Simulation summary

1. gallium aluminum nitride (GaAl7N8) in Cm, vanadium substituting for gallium, an ordered alloy: DFT (r2SCAN) nearest-neighbor V-N distance (charge state -1) 2.05 Å, V off-site displacement, q = -1 0.08 Å
2. ScAl7N8 in Cm, vanadium (V, which isn't a vacancy) on Al's site, an ordered alloy, on the 2a site with 4 N neighbours at a mean 1.91 Å: DFT (r2SCAN) nearest-neighbor V-N distance (charge state -2) 2.12 Å, V off-site displacement, q = -2 0.16 Å
3. anosovite-type tritantalum pentanitride, vanadium substituting for tantalum, on the 8f site with 6 N neighbours at a mean 2.09 Å: hybrid DFT (HSE06) nearest-neighbor V-N distance (charge state -2) 2.01 Å, V off-site displacement, q = -2 0.07 Å